* Hf1 O6 Ta2 (P-3m1): PBE density of states within about 0.2 eV of the Fermi level 0.269 states/eV per atom
* γ′-GaNi3: AM05 density of states within about 0.2 eV of the Fermi level 0.967 states/eV per atom, mean Fermi velocity 2.321 10⁵ m/s, spin polarisation near the Fermi level -38.75 %, largest spin moment on one atom 0.263 μB
* germanium(IV) selenide (P4_2/mnm): PBEsol density of states within about 0.2 eV of the Fermi level 0.586 states/eV per atom
* Na2Br3 (R-3c): PBEsol density of states within about 0.2 eV of the Fermi level 0.786 states/eV per atom
* NiSi2 (Fm-3m), +3% uniaxial strain along [001], other dimensions held: r2SCAN density of states within about 0.2 eV of the Fermi level 0.278 states/eV per atom, mean Fermi velocity 6.843 10⁵ m/s, energy relative to the unstrained cell 6.767 meV/atom, uniaxial stress, positive in tension 5.767 GPa
* ordered NaMg0.5Hg0.5 (P6_3/mmc): r²SCAN+SOC density of states within about 0.2 eV of the Fermi level 0.460 states/eV per atom
* ordered Si0.5Sn0.5 (Pm-3m): PBE density of states within about 0.2 eV of the Fermi level 0.552 states/eV per atom, mean Fermi velocity 13.15 10⁵ m/s, energy relative to the Pm structure 309.6 meV/atom
* Hf1 Te8 W1 (P422), (001) biaxial strain, ε = -0.75%: PBE density of states within about 0.2 eV of the Fermi level 0.299 states/eV per atom, energy relative to the unstrained cell 0.969 meV/atom, mean in-plane stress, positive in tension -0.687 GPa
* Ge2 Ta1 Zr1 (Pmmm): MS2 (remark: doubtful: the average over energy may be far from the value at the Fermi level itself, and can even change the other way) density of states within about 0.2 eV of the Fermi level 0.510 states/eV per atom
* Cu2 O4 Sn1 Zn1 (P4mm), under an applied pressure of 1.5 GPa: LDA density of states within about 0.2 eV of the Fermi level 0.306 states/eV per atom
* ZrTiGe2Si2 (C2): PBE density of states within about 0.2 eV of the Fermi level 0.362 states/eV per atom
* N2 Nb1 Zr1 (P-6m2), (0001) biaxial strain, ε = +1.5%: LDA density of states within about 0.2 eV of the Fermi level 0.426 states/eV per atom, mean Fermi velocity 4.235 10⁵ m/s, energy relative to the unstrained cell 9.533 meV/atom, mean in-plane stress, positive in tension 9.439 GPa
* Al1 Hg1 O2 (R-3m): PBEsol density of states within about 0.2 eV of the Fermi level 0.378 states/eV per atom, mean Fermi velocity 3.620 10⁵ m/s
* A7 elemental antimony, biaxially strained by +2.25% in the (0001) plane, cell otherwise fixed: PW91 (remark: doubtful) density of states within about 0.2 eV of the Fermi level 0.066 states/eV per atom
* Ge1 Ir1 Ni1 Si1 (Pmn2_1), shear strain of +1.5% between the [010] and [001] directions: PBEsol density of states within about 0.2 eV of the Fermi level 0.189 states/eV per atom, energy relative to the unstrained cell 1.314 meV/atom, shear stress 2.023 GPa
* Lu3 Te4 Zr1 (Pm-3m): PBE density of states within about 0.2 eV of the Fermi level 0.841 states/eV per atom
* C1 Ge2 Sn1 Zr2 (I-4m2), (001) biaxial strain, ε = -3%: PBE density of states within about 0.2 eV of the Fermi level 0.452 states/eV per atom, mean in-plane stress, positive in tension -1.696 GPa
* hcp scandium: PBE density of states within about 0.2 eV of the Fermi level 2.002 states/eV per atom, mean Fermi velocity 2.321 10⁵ m/s
* CsCl-type AgLi (Pm-3m): PBE density of states within about 0.2 eV of the Fermi level 0.296 states/eV per atom, mean Fermi velocity 10.11 10⁵ m/s, shear modulus (Hill average) 12.64 GPa, Young's modulus (Hill average) 34.52 GPa, elastic constant C11 46.41 GPa, elastic constant C12 40.91 GPa
* ordered Hf0.75Zr0.25N (Cmmm), at the lattice parameters of Hf3TiN4: PBE density of states within about 0.2 eV of the Fermi level 0.291 states/eV per atom
* Pd3PtGe2Si2 (Pm), +0.5% uniaxial strain along [100]: r2SCAN density of states within about 0.2 eV of the Fermi level 0.243 states/eV per atom
* Mn1 Pd2 Zn1 (Pmmm), at the lattice parameters of MnCoPd2: PBEsol density of states within about 0.2 eV of the Fermi level 0.329 states/eV per atom, mean Fermi velocity 6.886 10⁵ m/s, spin polarisation near the Fermi level -14.06 %, largest spin moment on one atom 3.826 μB
* Co1 Fe1 (R-3m): r2SCAN density of states within about 0.2 eV of the Fermi level 0.767 states/eV per atom, mean Fermi velocity 3.580 10⁵ m/s, spin polarisation near the Fermi level -67.22 %, largest spin moment on one atom 2.784 μB; vs observed: Co1 Fe1 (Pm-3m): ordered moment 2.9 μB (for Fe)
* elemental selenium (C2/m), under an applied pressure of 1 GPa: PBE+D3(BJ) (remark: doubtful) density of states within about 0.2 eV of the Fermi level 0.144 states/eV per atom, enthalpy relative to the P3221 structure 85.45 meV/atom
* Ge3Sn (P3m1): RPBE density of states within about 0.2 eV of the Fermi level 0.077 states/eV per atom
* Co1 Rh1 Ru1 Ta1 (Pmmm): PBE density of states within about 0.2 eV of the Fermi level 0.949 states/eV per atom, mean Fermi velocity 3.698 10⁵ m/s, shear modulus (Hill average) 135.9 GPa, Young's modulus (Hill average) 347.4 GPa, Poisson's ratio (Hill average) 0.278, longitudinal speed of sound in a polycrystal 5.780 km/s
* C2 Hf1 Si1 Ta2 (P3m1): LAK density of states within about 0.2 eV of the Fermi level 0.369 states/eV per atom
* Ga1 Si1 (I-4m2): SCAN density of states within about 0.2 eV of the Fermi level 0.409 states/eV per atom, mean Fermi velocity 11.98 10⁵ m/s
* hexagonal nickel(II) selenide (P6_3/mmc): PW91 density of states within about 0.2 eV of the Fermi level 0.619 states/eV per atom, mean Fermi velocity 4.478 10⁵ m/s
* S5 Ta3 Te1, two-dimensional structure, biaxial in-plane strain ε = +2%: LDA (remark: doubtful) density of states within about 0.2 eV of the Fermi level 0.348 states/eV per atom
* AgInCuSn (Pm), -3% uniaxial strain along [001]: PBEsol density of states within about 0.2 eV of the Fermi level 0.344 states/eV per atom, energy relative to the unstrained cell 2.668 meV/atom, uniaxial stress, positive in tension -1.240 GPa
* Sn6PbSi3 (Cm), -1.5% uniaxial strain along [100]: PBEsol+D3(BJ) density of states within about 0.2 eV of the Fermi level 0.043 states/eV per atom